Calculated properties

formula	symmetry	system	method	remark	result
Ti3AlC	Cmcm	N substituting for C, 1 in 6	HSE06	doubtful: it includes the strain energy of another functional's geometry	energy of substitution -1.9 eV
GaAl2BP4	P3m1, no. 156	neutral B vacancy defect (VB), 32 atoms per supercell, pure elements as reference	HSE06	doubtful: it includes the strain energy of another functional's geometry	formation enthalpy 1.0 eV
HfZr2S6	P-31m, no. 162	two-dimensional crystal, 3 layers thick	HSE06+D3	-	mean nearest-neighbor separation 2.539 angstrom; vertical distance between the top and bottom atoms 14.99 angstrom; average spacing between adjacent layers 6.057 angstrom
Cd2GeAs4	Pnma, no. 62	In substituting for Ge (InGe), 1 out of 4	LDA	doubtful: it includes the strain energy of another functional's geometry	energy of substitution 0.3 eV
Mo3Al2C	P4132, no. 213	Mn substituting for Mo (MnMo), 1 out of 12	HSE06	doubtful: the cell isn't fully relaxed	D(E) averaged from about 0.4 eV below to about 0.4 eV above E_F 0.393 states/eV per atom; spin polarization near E_F 2.03 %; net magnetic moment of the simulation cell (spin only) 4.192 μ_B; largest atomic spin magnetic moment 3.652 μ_B
WCoNi2Si5	P3m1, no. 156	(11-20) slab, slab thickness = 7.5 Å	vdW-DF-cx	-	vacuum work function 4.7 eV
Sr5Zn6	C2/m, no. 12	-	r2SCAN+D3(BJ)-ATM	-	D(E) averaged from about 0.4 eV below to about 0.4 eV above E_F 0.776 states/eV per atom
CaPt3PdB	P6/mmm, no. 191	Cu substituting for Pd (CuPd), 1 out of 6	r2SCAN	-	D(E) averaged from about 0.4 eV below to about 0.4 eV above E_F 0.392 states/eV per atom
Ag4Sn3Se8	R-3m	-	OFR2	-	D(E) averaged from about 0.4 eV below to about 0.4 eV above E_F 0.286 states/eV per atom
MgLaSc2Pd4	R-3m, no. 166	(11-20) slab, slab thickness = 6.8 Å	PBEsol	-	vacuum work function 3.6 eV
Cr2Co	I4/mmm	neutral Co vacancy, 27-atom cell	r2SCAN	-	average outward movement of the atoms coordinating the defect site -0.027 angstrom; max. displacement of host atoms 0.042 angstrom
Sc6Sn2N	Fm-3m, no. 225	(111) slab, slab thickness = 20.5 Å	HSE12	-	vacuum work function 3.9 eV
Zr5AgIn4	P4/mmm, no. 123	(110) slab, slab thickness = 8.8 Å	vdW-DF3-opt1	doubtful: it includes the strain energy of another functional's geometry	surface energy σ 1.5 J/m²
Cd2ZnTe3	Cc, no. 9	(010) slab, slab thickness = 20.2 Å	WC	-	CBM depth below vacuum 4.1 eV
B1 InP	-	-	N12	-	D(E) averaged from about 0.4 eV below to about 0.4 eV above E_F 0.475 states/eV per atom
TaNbW2S8	P-6m2, no. 187	Sb substituting for S (SbS) (site 2 of 4), 1 out of 24	v2-sregTM	-	D(E) averaged from about 0.4 eV below to about 0.4 eV above E_F 0.508 states/eV per atom